Computed values

the gas-phase dissociative ionization e⁻ + RhF3 → RhF2⁺ + F + 2 e⁻ by B2GP-PLYP-D3(BJ)//ωB97X-D3(BJ) (remark: not checked against measurements) → thermochemical threshold at 0 K 13.23 eV
*CH$_{3}$CH$_{2}$CHCH$_{2}$ → *CH$_{3}$CHCHCH$_{2}$ + *H over Ru(0001) by RPBE//rev-vdW-DF2 → E$_{a}$ from the adsorbed reactant 0.45 eV, transition-state energy relative to the gas-phase reactant 0.17 eV
clean Cu(111), reaction RuO4 → RuO3* + O* at a full inhibitor layer of 2,2,6,6-tetramethyl-3,5-heptanedione (enol) (bound by Hthd → C11H19O2* + ½ H2; 1.3 per nm²), less one molecule per cell,, cell footprint 1.48 nm² by r2SCAN+rVV10 (remark: the inhibitors move aside, over an unknown barrier) → r‡(Ru–O) for the reacting atoms 2.72 angstrom, r‡(Ru–Cu) for the reacting atoms 2.59 angstrom, r‡(O–Cu) for the reacting atoms 1.86 angstrom
a-InGaZnO$_{4}$, In atom (bonded to 5 O; to 6 O without the defect; 2.34 Å from the defect) at an O vacancy (charge 0; the missing O was bonded to 1 In, 1 Ga and 2 Zn; nearest metals Ga at 1.5 Å, Zn at 1.7 Å, In at 2.3 Å, Zn at 2.6 Å and Zn at 3.3 Å) by LAK on r2SCAN geometries (remark: such values missed their lab check, which had only other elements; a learned potential made the glass) → QCC C_Q for In-115 184 MHz
TiN(111), with a full layer of NH in the places of the next N, reaction N-H* + InMe3 → N-InMe2* + CH4 (first ligand exchange), cell cross-section 0.93 nm² parallel to the surface by r2SCAN+rVV10 (remark: this method missed its lab check on barriers) → transition-state energy relative to the adsorbed state 0.81 eV, saddle-point energy relative to the separated reactants 0.07 eV, ΔE‡_rev (adsorbed products) 1.65 eV, overall reaction barrier, maximum energy rise from any state to a subsequent state, including product desorption 0.81 eV
α-cristobalite SiO$_{2}$(101) surface with 4.9 NH$_{2}$ groups per nm², Hf atom (in Cl3Hf; bonded to 3 Cl, and to 3 N of the surface) of the adsorbed product of the step N-H* + HfCl4 → N-HfCl3* + HCl, areal coverage of 0.61 per square nanometer by r2SCAN+rVV10 (remark: one of several forms of this termination; the surface is metastable, as it has a lower form; the product may have lower forms) → min. Hf-Cl bond distance 2.41 angstrom, largest bonded Hf–Cl distance 2.43 angstrom, shortest Hf–N_surf bond distance 2.06 angstrom, length of the longest bond from hafnium to surface nitrogen 2.52 angstrom, height above the topmost non-hydrogen atom of the adsorbate-free surface 0.9 angstrom
a-In–Ga–Zn–O with cation ratio In:Ga:Zn = 3:2:1, O atom (bonded to 2 In and 1 Ga at 1.83 to 2.14 Å), melt-quench model no. 1, without defects by LAK on r2SCAN geometries (remark: such values missed their lab check; a learned potential made the glass) → ¹⁷O NMR quadrupolar coupling parameter C_Q 4.46 MHz
threefold-coordinated N with a dangling bond (bonded to three Ga) near Si$_{3}$N$_{4}$/GaN interfaces on polar GaN faces, 0.8 Å into the GaN from interface 2, the N face, (000-1), of GaN against Si3N4, total charge 0, reaction: N• + H2 → N-H + H by r2SCAN+rVV10 (remark: one path at one site in one model; the released atom ends up bonded, not free; the start is hardly a minimum; the reactants have a lower arrangement; not checked against measurements) → activation barrier in the forward direction 0.00 eV
a 3-atom In cluster on bare θ-TaN(0001), ending in Ta, lowest flat-lying form by DFT (PBEsol) → closest In···In contact within the cluster 2.94 angstrom, min. distance to a surface tantalum atom 2.87 angstrom, overall charge state of the cluster from Bader charge analysis -0.20 e, net Hirshfeld spin moment of the cluster 0.0 μB, E$_{adh}$ (vs. isolated cluster at its as-adsorbed geometry, positive if bound) 7.76 eV
zinc-blende indium phosphide (F$\bar{4}$3m), interstitial Au (Au$_\text{i}$), using elemental reference phases for the atomic chemical potentials by HSE06 hybrid DFT (remark: a lower state may be missing; not checked against measurements) → defect formation energy E^f for a mid-gap Fermi level 1.77 eV, defect charge state q (E$_{F}$ at midgap) 1 e, formation energy at the VBM for charge state +1 1.06 eV
CHCHC adsorbed on Si-terminated tetragonal WSi2(112) by rev-vdW-DF2 (remark: this method missed its lab check) → formation energy with CH$_{4}$(g) and H$_{2}$(g) as reference states 3.09 eV
single O$_{2}$ molecule in an interstitial position in amorphous 1:3 In-Zn oxide, charge 0, as a triplet O2 molecule, with O bonded to Zn at 2.36 Å, and O bonded to Zn at 2.31 Å by r2SCAN meta-GGA (remark: a learned potential made the glass) → distance between the two bonded oxygen atoms 1.229 angstrom, harmonic frequency of the defect's highest localized mode with the host clamped 1377 cm⁻¹, average Bader charge of those O atoms -0.14 e